Simulation summary

## a free-standing (112) film of 8 cation layers cut from tetragonal (P42/nmc) ZrO2, indexed on a 3.6 × 3.6 × 5.2 Å cell, at +3% biaxial strain, bare
r²SCAN+rVV10 results
remark: not checked against measurements; it may have no barrier to the lower form; only metastable
surface stress along the cell's 5.24 Å edge (positive if tensile): -5.47 N/m
surface stress perpendicular to the cell's 5.24 Å edge (positive if tensile): 1.94 N/m
magnitude of the shear surface stress along the cell's 5.24 Å edge: 0.03 N/m